Computed values

[r²SCAN] Pt8NbTi (P4/m, No. 83): magnetic moment = 0.00 μB/atom
[HSE] orthorhombic BeSiN2: magnetic moment = 0.00 μB/atom
[r²SCAN] Rh7Ca3Li2 (R-3m, No. 166) (remark: the magnetic order is undecided): magnetic moment = 0.00 μB/atom
[r²SCAN] AlCuAcSi2 (I4mm, No. 107): magnetic moment = 0.00 μB/atom